formula & space group & functional & excess of the least direct gap over the band gap by DD-r2SCANH [eV] \\
\hline
wolframite-type gallium tantalate & P2/c & DD-r²SCANH with spin-orbit coupling & 0.20 \\
LiSiBO$_4$ & I-4 & DD-r²SCANH & 0.54 \\
SrLu$_2$ZrO$_6$ & R3 & DD-r²SCANH with spin-orbit coupling & 0.00 \\
SrGaBO$_4$ & Cc & DD-r²SCANH with spin-orbit coupling & 0.00 \\
cubic RbClO4 & F-43m & DD-r²SCANH with spin-orbit coupling & 0.00 \\
Pb$_3$Be$_3$(TeO$_6$)(PO$_4$)$_2$ & P321 & DD-r²SCANH with spin-orbit coupling & 0.28 \\
AuBrF & Ibam & DD-r²SCANH with spin-orbit coupling & 0.07 \\
Ca$_3$BiI$_3$ & Pm-3m & DD-r²SCANH with spin-orbit coupling & 0.00 \\
beryllia & Pm-3n & DD-r²SCANH & 0.00 \\
Be$_4$OF$_6$ & R3 & DD-r²SCANH & 0.04 \\
Bi$_3$SbO$_7$ & P-1 & DD-r²SCANH with spin-orbit coupling & 0.09 \\
defect chalcopyrite mercury gallium telluride & I-4 & DD-r²SCANH with spin-orbit coupling & 0.00 \\
KNa2Zn3Sb3 & P-6m2 & DD-r²SCANH with spin-orbit coupling & 0.05 \\
β-cristobalite AlPO4 & F-43m & DD-r²SCANH & 0.00 \\
Ba$_2$HfSnO$_6$ & P4/mmm & DD-r²SCANH with spin-orbit coupling & 0.09 \\
Lu3CuSiS7 & P63 & DD-r²SCANH with spin-orbit coupling & 0.03 \\